First-principles data

We ran DFT (r2SCAN) on tetragonal PdSrGeSi2 (space group I4mm, tetragonal) and found that its zz component of the Sr electric-field-gradient tensor in its principal axis system is 1.45 ×10²¹ V/m², its (V_xx − V_yy)/V_zz at the Sr site is 0.00, its Sr quadrupolar coupling magnitude is 10.7 MHz, its highest nuclear quadrupole resonance frequency of strontium is 1.79 MHz, its zz component of the Pd electric-field-gradient tensor in its principal axis system is -1.43 ×10²¹ V/m² and its (V_xx − V_yy)/V_zz at the Pd site is 0.00.
We ran r²SCAN+U+rVV10 on monoclinic VCeCl6 (space group C2/m, monoclinic) and found that its distance between the nearest vanadium and chlorine atoms is 2.38 Å and its distance between the nearest cerium and chlorine atoms is 2.73 Å.